## the reaction CCHCHCHC* + O* → CCHCCHC* + OH* on Ru(0001)
harmonic transition-state theory on rev-vdW-DF2 results
remark: this method missed its lab check on barriers; the barrier may be too low, as DFT didn't follow the whole path
log10 of the forward rate constant in s⁻¹ (200 °C, per site at unit coverages): -12.1
log10 of the forward rate constant in s⁻¹ (300 °C, per site at unit coverages): -7.7
log10 of the forward rate constant in s⁻¹ (400 °C, per site at unit coverages): -4.6
log10 of the backward rate constant in s⁻¹ (300 °C, per site at unit coverages): 2.6

## transition state of the gas-phase oxidative addition Ru(chd)(CO)2 + NH3 → RuH(NH2)(chd)(CO)2, singlet path; chd: 1,3-cyclohexadiene
ωB97X-D3(BJ) results
magnitude of the imaginary frequency: 958 cm-1
total Hirshfeld charge on the first reactant's atoms: 0.18 e

## monoclinic hafnium(IV) oxide (P2_1/c), complex formed by an O monovacancy and an O monovacancy (VO–VO), charge -3, spin 1/2, on the O site with 4 Hf at a mean 2.20 Å and the O site with 4 Hf at a mean 2.20 Å, about Ci symmetry, nucleus: Hf with 6 O at 2.06 to 2.28 Å, 3.36 Å from the atom with the most spin, mean of 2 alike
PBEsol on HSE06 geometries results
remark: hardly checked against measurements for such a metal; the orbital term is left out, and may be large; the isotropic part lacks core polarization
isotropic ¹⁷⁷Hf hyperfine coupling a: 20.3 MHz
axial ¹⁷⁷Hf hyperfine coupling b (A∥ = a + 2b): 1.96 MHz

## gaseous TaH2F⁻, anion of: fluorodihydridotantalum
ωB97M-V//ωB97X-D3(BJ) results
remark: a ground state's spin is unsure
ground-state spin multiplicity: 4

## SrHg2In2 (I4/mmm), r2SCAN-optimized geometry
GGA-PBEsol results
mean Fermi velocity: 9.50 ×10⁵ m/s

## amorphous In-Ga-Zn-O (In:Ga:Zn = 1:1:2), O atom (bonded to 1 In, 1 Ga and 1 Zn at 1.81 to 2.13 Å), melt-quench model no. 2, without defects
r2SCAN with semicore states results
remark: such values missed their lab check; a learned potential made the glass
quadrupole coupling C_Q of ¹⁷O: 4.07 MHz

## β-ZrF4(100) with one added ZrF4 unit, reaction Zr* + 4 F* + 2 Hacac(g) → ZrF2(acac)2(g) + 2 HF(g) at the added Zr atom (originally bonded to 6 F), in-plane supercell area: 1.54 nm2
rev-vdW-DF2//r2SCAN+rVV10 results
remark: r2SCAN+rVV10 missed its lab check on which materials etch
overall reaction energy per atom removed: 1.10 eV

## reaction CHF3(g) + e⁻ → CHF2⁺(g) + F(g) + 2e⁻
r2SCAN-D4//ωB97X-D3(BJ) results
thermochemical threshold energy at 0 K: 14.10 eV

## a-In-Zn-O (cation ratio In:Zn = 1:2), In atom (bonded to 6 O at 2.11 to 2.25 Å), melt-quench model no. 1, without defects
r²SCAN results
remark: such values missed their lab check, which had only other elements; a learned potential made the glass
quadrupole coupling C_Q of ¹¹⁵In: -171 MHz
field-gradient asymmetry η: 0.26

## niobium trialuminide(001) slab (I4/mmm), D022 structure, 17.1 Å slab, relaxed in the 1×1 cell, cut between atomic planes 2.14 Å apart, with Al outermost on one side and Nb and Al on the other, on the side cut with Nb and Al outermost, for the outermost Al atom
r²SCAN results
remark: may depend on the slab's thickness
outward displacement from the bulk site: 0.21 Å
lateral displacement from the bulk site: 0.00 Å
Bader charge: 0.15 e
shortest Al-Nb distance: 2.724 Å

## copper dialuminide (I4/mcm), B(i) diffusion, along the [001] axis of most rapid transport, exposed to B2H6 and H2 at 1 bar each, treated as a dilute solid solution with no compound precipitation
PBEsol + harmonic transition-state theory on rescaled r2SCAN geometries and vibrations results
remark: not checked against measurements
log10 of the permeability in atoms/(m s) (100 °C): 10.0
log10 of the permeability in atoms/(m s) (400 °C): 17.8

## Si(110), with one H on each top Si atom, etch step (*Si)(*SiH)2SiH + HF(g) + HF(g) → (*Si)(*SiH)2SiF + HF(g) + H2(g) (HF replacing H, with a second HF as the proton's relay), 1.25 nm² cell
r2SCAN+rVV10 results
zero-point correction to the activation barrier (from the adsorbed state): -0.09 eV
zero-point correction to the transition-state energy (relative to the separated reactants): 0.03 eV
zero-point correction to the co-adsorption energy of both molecules before reaction: 0.12 eV
zero-point correction to the reaction energy (from the separated reactants to the separated products): -0.12 eV

## amorphous SiO2 on amorphous InGaZnO4, O atom (bonded to 2 Si at 1.64 to 1.66 Å and 1 In at 2.43 Å; 5.4 Å from the defect's centre; 3.0 Å into the amorphous SiO2 from the interface) at an O vacancy (charge 0; 1.3 Å into the amorphous InGaZnO4 from the interface) in a stack
HSE06 ΔSCF results
remark: atoms' shifts narrowly missed their lab check; one small model of the interface; includes a wider rearrangement of the stack; includes this model's interface dipole
core-level O 1s binding-energy shift (relative to the mean line inside the amorphous InGaZnO4 without the defect): 1.96 eV

## the gas-phase dissociative ionization e⁻ + AsCl2(SMe) → AsCl(SMe)⁺ + Cl + 2 e⁻
CCSD(T)//ωB97X-D3(BJ) results
remark: not checked against measurements
thermochemical threshold energy at 0 K: 10.73 eV

## interstitial O in a non-crystalline In-Ga-Zn mixed oxide (In:Ga:Zn = 3:1:1 by moles of metal), at a site where it rests at charge 0 as a peroxide ion, with O bonded to Ga at 1.95 Å, Zn at 2.14 Å, In at 2.30 Å, and O bonded to Zn at 2.09 Å, In at 2.26 Å, In at 2.43 Å, Fermi level at the conduction band minimum, against ½O2
DD-PBE0 results
remark: a learned potential made the glass; not checked against measurements, and a related check on crystals missed; one site in one model; includes a lasting rearrangement of the glass
formation energy (charge -2): -1.27 eV

## gaseous CH2FBr⁻, doublet, in loosely held pieces, anion of: bromofluoromethane
ωB97X-D3(BJ) results
Hirshfeld spin population on the F atom: 0.13
Hirshfeld spin population on the Br atom: 0.00

## V_O in an m-HfO2(010) stack with Mo(110) electrodes on both sides and 5.6 excess O/nm², N = 9.4×10¹³ cm⁻², 1.7 Å from the electrode's outermost plane at interface 2, site with 2 Hf and 2 Mo bonds
r²SCAN results
remark: one site in one model
number of Bader electrons that the electrode gains from the defect: 0.88
shortest distance across the vacancy, Mo-Mo: 2.56 Å

## C15 YRh2, r2SCAN-optimized geometry
GGA-PBEsol results
ballistic conductance per area (across the (001) plane): 0.456 ×10¹⁵ S/m²
ballistic conductance per area (across the (110) plane): 0.449 ×10¹⁵ S/m²
ballistic conductance per area (across the (111) plane): 0.439 ×10¹⁵ S/m²

## HfSiO4 (I41/amd), Sb on Hf's site, in the growth that favours it most, with chemical potentials relative to the elements of -2.29 eV for Sb and -9.45 eV for Hf
r2SCAN with HSE06 band edges + a polaron self-interaction correction results
remark: not checked against measurements
formation energy with Fermi level at valence band top (charge 0): 1.98 eV

## a-In-Ga-O (cation ratio In:Ga = 2:1), In atom (neighbours O at 2.12, 2.13, 2.17 and 2.26 Å; nearest metal In at 3.26 Å; 1.82 Å from the defect) with the most spin in its sphere at an O vacancy (charge +1; the missing O was bonded to 2 In and 1 Ga; nearest metals In at 1.8 Å, In at 2.1 Å, Ga at 2.6 Å, Ga at 3.2 Å and Ga at 3.4 Å)
HSE06 on r2SCAN geometries results
remark: not checked against measurements; a learned potential made the glass; this method's Ga and In couplings were 30 to 70% too small in two measured radicals; the isotropic part lacks core polarization; this form is never the stable one in HSE06
isotropic ¹¹⁵In hyperfine coupling: 4386 MHz
principal ¹¹⁵In hyperfine value (smallest in size): 4285 MHz
principal ¹¹⁵In hyperfine value (middle in size): 4289 MHz
principal ¹¹⁵In hyperfine value (largest in size): 4584 MHz

## Si–O bond-breaking reaction of the H2F3⁻ anion with the silylated oxide or low-κ film model cluster Si(CH3)3-OSi(OH)3 in water, with 3 extra water molecules treated explicitly, 1 mol L⁻¹ etchant, direct pathway involving no adduct
LC-ωPBE-D3(BJ)/SMD//B3LYP-D4 results
remark: this method missed its lab check
Gibbs energy of the reactant complex relative to the separated reactants (25 °C): 15.1 kJ/mol
Gibbs energy of the transition state relative to the separated reactants (Si-F forms, Si-O breaks and 2 H transfers, 25 °C): 87.6 kJ/mol
Gibbs energy of the product complex relative to the separated reactants (25 °C): 15.7 kJ/mol

## Pt⁺ production in the gas phase through e⁻ + PtO → Pt⁺ + O + 2e⁻
B2GP-PLYP-D3(BJ)//ωB97X-D3(BJ) results
remark: not checked against measurements; includes a large, rough spin-orbit shift
thermochemical threshold energy at 0 K: 13.00 eV

## gaseous RhBr(CO)2, name: bromodicarbonylrhodium
ωB97M-V//ωB97X-D3(BJ) results
change in the cation's energy on relaxing from the neutral's geometry: -0.35 eV
change in the anion's energy on relaxing from the neutral's geometry: -0.44 eV

## cubic indium monophosphide (F-43m), Ir on the In site (IrIn), M_tot = 1 μ_B at q = +1, M_tot = 2 μ_B at q = 0
HISS results
remark: the spin is unsure; from an extrapolated curve; such barriers missed their lab check, and real ones can be far lower
classical capture barrier from the configuration-coordinate curves (electron capture at charge +1): 0.68 eV
classical capture barrier from the configuration-coordinate curves (hole capture at charge 0): 0.36 eV